Simulation summary

* LiIn2BiI6 (space group R3): DFT (PBEsol) volume 42.8 Å³ per atom
* ZnRbP (space group P-6m2, No. 187): r2SCAN meta-GGA computed smallest direct gap 1.143 eV
* Al3SrSi (space group I4mm, No. 107): MS-PBEl (remark: doubtful) density of states within about 0.2 eV of the Fermi level 0.299 states/eV per atom
* φ-AgIn2 (space group I4/mcm): optB88-vdW formation energy -0.02 eV per atom
* LuInF4 (space group C2/c): DD-RSH-CAM computed smallest direct gap 4.792 eV
* Cu4Ni (space group I4/m, No. 87): r2SCAN meta-GGA density of states within about 0.4 eV of the Fermi level 0.505 states/eV per atom, highest zone-centre vibration of the computed cell 268.0 cm⁻¹
* AgPdY2 (space group Fm-3m, No. 225): MACE-MPA-0 (machine-learned potential) formation energy -0.60 eV per atom
* Hf2Mo (space group I4/mmm): r2SCAN meta-GGA density of states within about 0.2 eV of the Fermi level 1.260 states/eV per atom, mean Fermi velocity 3.612 10⁵ m/s
* ZnMgS2 (space group P4/mmm): PET-OMAD-S (machine-learned potential) volume 16.6 Å³ per atom
* Ag2Hg2P2Se5S3 (space group P1): DFT (PBEsol) (remark: doubtful) mean electronic relative permittivity 9.626, long-wavelength refractive index (mean over directions) 3.103
* Ir3Ta (space group P63/mmc, No. 194), in the TaNi3 lattice: r2SCAN+rVV10 density of states within about 0.2 eV of the Fermi level 0.244 states/eV per atom
* TeSe3O12 (space group P2, No. 3), under +4.5% shear between [001] and [010]: r2SCAN meta-GGA static dielectric constant 12.9